DFT results

Q: What does PBEsol ΔSCF on r²SCAN+rVV10 geometries give for a surface Ti atom (bonded to 5 O, and to Cl of the adsorbate; 0.8 Å below the adsorbate-free surface's top heavy atom) beside intact adsorbed Si2Cl6 on bare, unpassivated (101) surface of the anatase polymorph of TiO<sub>2</sub> (surface coverage 0.86 nm⁻²) (remark: its lab check passed, but had no case like this; its calibration, in a metal, may not carry over; at best metastable, as a reacted form is lower; less sure for a transition metal in a compound)?
A: The BE(Ti 2p3/2) relative to E<sub>vac</sub> of the surface prior to adsorption (single-line experimental calibration) is 462.84 eV.

Task: estimate the PBEsol ΔSCF on r²SCAN+rVV10 geometries result for a Ti atom (bonded to 4 I, and to 2 Si and 2 Ti of the surface) of intact adsorbed TiI4 on clean (001)-oriented C54 TiSi<sub>2</sub> surface (surface coverage 0.64 nm⁻²) (remark: its lab check passed, but had no case like this; the thin slab distorts; the surface is metastable, as it has a lower form; partly dissociated, with a bond stretched by over 18%; its calibration, in a metal, may not carry over; less sure for a transition metal in a compound).
Answer: Ti 2p3/2 core-level binding energy relative to E<sub>F</sub> (calibrated against one experimental peak) 454.27 eV

Q: What does RPBE ΔSCF on r²SCAN+rVV10 geometries give for a surface Ti atom (bonded to 10 Ti, and to 2 C, 2 O and Mo of the adsorbate; 0.1 Å below the adsorbate-free surface's top heavy atom) beside reacted Mo(CO)6 (split into C4MoO4 (on Ti), C (on Ti), O (on Ti) and CO (on Ti)) on pristine titanium (0001) substrate (surface coverage 0.84 nm⁻²) (remark: its lab check passed, but had no case like this; other products may be lower)?
A: The Ti 2p3/2 core-level binding energy relative to E<sub>F</sub> (calibrated against one experimental peak) is 453.85 eV and the binding energy offset of the titanium 2p3/2 photoemission peak from the substrate's own peak is 0.12 eV.

Q: What does PBEsol ΔSCF on r²SCAN+rVV10 geometries give for a surface Ti atom (bonded to 5 N, and to F of the adsorbate; 0.1 Å above the adsorbate-free surface's top heavy atom) beside reacted CF (split into C (on N and Ti) and F (on Ti)) on clean TiN(100) (surface coverage 0.86 nm⁻²) (remark: its lab check passed, but had no case like this; its calibration, in a metal, may not carry over; other products may be lower)?
A: The Ti 2p3/2 core-level binding energy relative to E<sub>F</sub> (calibrated against one experimental peak) is 455.52 eV.